{"compound": "MnPd6In", "space_group": "P4/mmm", "method": "DFT (PBEsol)", "density of states within about 0.4 eV of the Fermi level [states/eV per atom]": 0.851, "spin polarisation near the Fermi level [%]": 7.56, "largest spin moment on one atom [μB]": 3.818}